Computed values

| Compound | Case | Theory | Result |
|---|---|---|---|
| second transition state in the aqueous cleavage of the Si-C bond of SiF3-CH=CH2 (a cluster model of a low-k film, as made or after a plasma) by water | 3 further explicit waters, in pure water, associative path; at this point: H transfer | ωB97M-V/SMD//B3LYP-D4 | Wiberg bond order (WBO) of the silicon–carbon bond to the leaving group 0.76; IAO charge on the central Si atom 1.91 e; IAO charge on the leaving C -0.62 e |
| the first transition state in the aqueous cleavage of the Si-C bond of Si(OH)3-CF3 (a cluster model of a low-k film, as made or after a plasma) by HF2⁻ | 3 further explicit waters, etchant at 1 mol/L, associative path; at this point: Si-F forms and H transfer | ωB97M-V/SMD//B3LYP-D4 | Wiberg bond order (WBO) of the silicon–carbon bond to the leaving group 0.64; IAO charge on the central Si atom 1.76 e; IAO charge on the leaving C 0.56 e; WBI(Si–F, forming) 0.20 |
| intermediate in the aqueous oxidation of the Si-C bond of Si(OH)2F-CH3 (a cluster model of a low-k organosilicate) by H2O2 | 3 further explicit waters, etchant at 1 mol/L, multistep oxidation; at this point: adduct | ωB97M-V/SMD//B3LYP-D4 | Wiberg bond order (WBO) of the silicon–carbon bond to the leaving group 0.76; IAO charge on the central Si atom 1.82 e; IAO charge on the leaving C -0.93 e |
| intermediate in the aqueous cleavage of the Si-C bond of Si(OH)3-C2H5 (a cluster model of a low-k film, as made or after a plasma) by acid hydrolysis with H3O⁺ | 3 further explicit waters, etchant at 1 mol/L, dissociative path; at this point: with the bond broken and nothing in its place | ωB97M-V/SMD//B3LYP-D4 | Wiberg bond order (WBO) of the silicon–carbon bond to the leaving group 0.07; IAO charge on the central Si atom 1.97 e; IAO charge on the leaving C -0.44 e |
| second intermediate in the aqueous cleavage of the Si-C bond of SiF3-CH2NH2 (a cluster model of a low-k film, as made or after a plasma) by F⁻ | 3 further explicit waters, etchant at 1 mol/L, associative path; at this point: adduct | ωB97M-V/SMD//B3LYP-D4 | Wiberg bond order (WBO) of the silicon–carbon bond to the leaving group 0.63; IAO charge on the central Si atom 1.87 e; IAO charge on the leaving C -0.58 e; Wiberg bond order of the new Si–O bond 0.54 |
| intermediate in the aqueous cleavage of the Si-C bond of Si(OH)F2-CH2SiH3 (a cluster model of SiC or SiCO) by F⁻ with NH4⁺ | 3 further explicit waters, etchant at 1 mol/L, its parts already together, associative path; at this point: adduct | ωB97M-V/SMD//B3LYP-D4 | Wiberg bond order (WBO) of the silicon–carbon bond to the leaving group 0.75; IAO charge on the central Si atom 1.91 e; IAO charge on the leaving C -1.13 e |
| second transition state in the aqueous cleavage of the Si-C bond of Si(OH)2-CH2 in the ring Si(OH)2CH2(SiH2CH2) (a cluster model of SiC or SiCO) by OH⁻ | 3 further explicit waters, etchant at 1 mol/L, associative path; at this point: Si-C breaks and H transfer | ωB97M-V/SMD//B3LYP-D4 | Wiberg bond order (WBO) of the silicon–carbon bond to the leaving group 0.26; IAO charge on the central Si atom 1.74 e; IAO charge on the leaving C -1.23 e |
| first transition state in the aqueous cleavage of the Si-C bond of Si(OSiH3)2(OH)-CH3 (a cluster model of a low-k organosilicate) by OH⁻ with N(CH3)4⁺ | 3 further explicit waters, etchant at 1 mol/L, its parts already together, associative path; at this point: Si-O forms | ωB97M-V/SMD//B3LYP-D4 | Wiberg bond order (WBO) of the silicon–carbon bond to the leaving group 0.80; IAO charge on the central Si atom 1.79 e; IAO charge on the leaving C -0.91 e; WBI(Si–O, forming) 0.17 |
| the first intermediate in the aqueous cleavage of the Si-C bond of SiF3-CH2SiH3 (a cluster model of SiC or SiCO) by NH2O⁻ | 3 further explicit waters, etchant at 1 mol/L, associative path; at this point: adduct | ωB97M-V/SMD//B3LYP-D4 | Wiberg bond order (WBO) of the silicon–carbon bond to the leaving group 0.74; IAO charge on the central Si atom 1.89 e; IAO charge on the leaving C -1.13 e; Wiberg bond order of the new Si–O bond 0.68 |
| the intermediate in the aqueous cleavage of the Si-C bond of SiF3-CH2Si(OH)3 (a cluster model of SiC or SiCO) by acid hydrolysis with H3O⁺ | 3 further explicit waters, etchant at 1 mol/L, associative path; at this point: adduct | ωB97M-V/SMD//B3LYP-D4 | Wiberg bond order (WBO) of the silicon–carbon bond to the leaving group 0.74; IAO charge on the central Si atom 1.93 e; IAO charge on the leaving C -1.19 e; Wiberg bond order of the new Si–O bond 0.66 |
| the second transition state in the aqueous cleavage of the Si-C bond of SiF3-CH2F (a cluster model of a low-k film, as made or after a plasma) by water | 3 further explicit waters, in pure water, associative path; at this point: Si-C breaks and H transfer | ωB97M-V/SMD//B3LYP-D4 | Wiberg bond order (WBO) of the silicon–carbon bond to the leaving group 0.37; IAO charge on the central Si atom 1.98 e; IAO charge on the leaving C -0.33 e |
| the transition state in the aqueous cleavage of the Si-C bond of Si(OSiH3)2(OH)-CH3 (a cluster model of a low-k organosilicate) by H3PO4 | 3 further explicit waters, etchant at 1 mol/L, direct path with no adduct; at this point: Si-O forms, Si-C breaks and 3 H transfers | ωB97M-V/SMD//B3LYP-D4 | Wiberg bond order (WBO) of the silicon–carbon bond to the leaving group 0.46; IAO charge on the central Si atom 1.82 e; IAO charge on the leaving C -0.87 e; WBI(Si–O, forming) 0.48 |